Computed values

[r2SCAN meta-GGA] Cs2 Mn3 Te4 [Ibam, No. 72], neutral vacancy on the Te sublattice (V_Te), 36-atom host supercell (remark: not the ground state): mean outward shift of the defect site's first shell of neighbours = -0.315 Å, largest shift of a host atom = 0.599 Å
[PBEsol+DMFT] ε-FeSi [P213]: largest lasting moment of a d shell in the paramagnet = 0.280 μB, largest instantaneous moment of a d shell = 1.601 μB